Calculated properties

According to r2SCAN ΔSCF on r2SCAN+rVV10 geometries, a Mo atom (in ClMoO2; bonded to 2 O and Cl, and to O of the surface) of reacted MoO2Cl2 (split into ClMoO2 (on O and Y) and Cl (on Y)) on fluorinated bixbyite Y2O3(111), with 3.1 bridging F per nm² (coverage 0.52 per nm²) (remark: not checked against measurements; other products may be lower; less sure for a transition metal in a compound) has an initial-state contribution to the Mo 3d5/2 core-level shift relative to Mo bonded to 2 O and 2 Cl in gas-phase MoO2Cl2 of -0.65 eV.